Compound & Space group & Case & Method & Remark & Result \\
\hline
gaseous Ag(O2CH) & - & name: (formato)silver & binary-encounter-Bethe (BEB) theory on Hartree-Fock orbitals with an ωB97M-V threshold & not checked against measurements; Hartree-Fock's electronic state may differ from DFT's & σ_ion (total, electron impact, 10 eV) 0.0428 Å²; σ_ion (total, electron impact, 12 eV) 0.427 Å²; σ_ion (total, electron impact, 15 eV) 1.18 Å²; σ_ion (total, electron impact, 20 eV) 3.06 Å²; σ_ion (total, electron impact, 30 eV) 6.06 Å²; σ_ion (total, electron impact, 50 eV) 8.86 Å² \\
the intermediate in the aqueous oxidation of the Si-Si bond of SiH2(OH)-Si(GeH3)3 (a cluster model of SiGe) by peracetic acid & - & 3 further explicit waters, etchant at 1 mol/L, multistep oxidation; at this point: adduct & ωB97M-V/SMD//B3LYP-D4 & - & Si-Si Wiberg bond order (bond to the leaving group) 0.89; IAO-derived charge of the silicon center 0.92 e; intrinsic atomic orbital (IAO) charge of the departing silicon -0.11 e \\
β-Si3N4(0001) (6.0 NH2/nm², 6.0 NH/nm²) & - & Hf atom (in C6H18HfN3; bonded to 3 N, and to 2 N of the surface) of the adsorbed product of the step N-H* + HfCp(NMe2)3 → N-Hf(NMe2)3* + CpH, at a coverage of 0.67/nm² & HSE06 ΔSCF on r2SCAN+rVV10 geometries & its lab check passed, but had no case like this; its calibration, in a metal, may not carry over; the product may have lower forms; less sure for a transition metal in a compound & Hf 4f7/2 binding energy (referenced to the vacuum level of the adsorbate-free surface, calibrated to one measured line) 19.16 eV \\
SiO2(101) (α-cristobalite, 4.9 single Si-OH/nm²) & - & ordered monolayer of the aminosilane C14H16F17NSi (O-H* + R-SiMe2(NMe2) → O-SiMe2R* + HNMe2, R = 1H,1H,2H,2H-perfluorodecyl), areal density 2.45 nm⁻², 2-molecule supercell & BEEF-vdW on rev-vdW-DF2 geometries & this kind of calculation missed its lab check; such changes were mostly too negative & coating-induced work function change Δφ from the vacuum level shift under flat-band conditions -0.07 eV \\
ordered Hf0.5Zr0.5O2 & Pc & oxygen-oxygen pair (O(i)–O(i)), polar orthorhombic polymorph, (001) planes occupied alternately by hafnium and zirconium, defect with net charge +1, electron spin 1/2 and symmetry close to C1 & PBEsol on HSE06 geometries & this charge is never the stable one & combined contribution of all hafnium atoms to the net spin magnetisation 0.00 electrons; combined contribution of all oxygen atoms to the net spin magnetisation 1.01 electrons; combined contribution of all zirconium atoms to the net spin magnetisation 0.00 electrons \\
gallium zinc oxide (amorphous, 1 Ga per 5 Zn) & - & Zn atom (bonded to 4 O; 3.58 Å from the defect) at interstitial H (charge +1; as a hydroxyl; nearest metals Ga at 2.3 Å, Zn at 2.6 Å, Ga at 2.7 Å, Zn at 2.9 Å and Zn at 3.1 Å) & r²SCAN & not checked against measurements; a learned potential made the glass; without the cell's charged background, about 0.2 eV higher per unit of positive charge; with the core hole its sign may differ & initial-state Zn 1s core-level binding energy shift relative to the Zn average in the defect-free film -0.70 eV; initial-state Zn 1s core-level shift (CLS) from the same atom's binding energy in the pristine structure 0.15 eV \\
ordered Sc0.125Al0.875N & Cm & zinc replacing scandium (Zn(Sc)), atomically ordered alloy & HSE & - & closest zinc–nitrogen distance, charge state 0 1.96 Å; Δr(Zn) from the lattice site, q = 0 0.06 Å \\
a free-standing (-101) film of 16 cation layers cut from monoclinic (P21/c) HfO2 & - & bare & r2SCAN+rVV10 & not checked against measurements; the k-mesh can miss a band edge & χ (bulk CBM, two-surface average) 2.43 eV \\
gaseous V(iPr)Cl2 & - & name: dichloro(isopropyl)vanadium & ωB97M-V//ωB97X-D3(BJ) & not checked against measurements & AEA (anion rearranges) 2.05 eV \\
otherwise hydrogen-covered GaP(001)-(2×2) surface & - & reaction CH3* → CH3(g) (desorption of a radical) at a surface P atom, one H on each dimer, a neighbouring P bears H, 1.18 nm² cell & r2SCAN+rVV10 & - & length of the P-C bond before it breaks 1.84 Å \\
reaction Rh(cod)(Cp)* → Rh(cod)* + (Cp)* on Rh(111) precovered with 10.2 H per nm² & - & 1.57 nm² cell, cod: 1,5-cyclooctadiene & harmonic transition-state theory on rev-vdW-DF2 & this method missed its lab check on clean surfaces' barriers; any barrier to entering the layer is left out; the saddle is mainly another motion than the bond's breaking; may be too fast, as any rise to the separated fragments isn't counted & base-10 logarithm of the reaction probability per incident gas molecule at 300 °C, if not blocked by the layer -0.2 \\
Al2O3 on the cation-terminated In0.5Ga0.5As(001) surface & - & O atom (bonded to 3 Al at 1.78 to 1.79 Å; 2.5 Å from the defect's centre; 5.7 Å into the amorphous Al2O3 from the interface) at an O vacancy (charge +2; 4.5 Å into the amorphous Al2O3 from the interface) in a stack & PBEsol ΔSCF on HSE06 geometries & atoms' shifts narrowly missed their lab check; one small model of the interface; the alloy is an ordered stand-in & O 1s core-level shift (CLS) referenced to the same atom in the defect-free cell 1.60 eV; initial-state contribution to the O 1s core-level shift relative to the same atom without the defect 1.47 eV; ΔEB^final(O 1s), screening term only, vs. the same atom without the defect 0.13 eV \\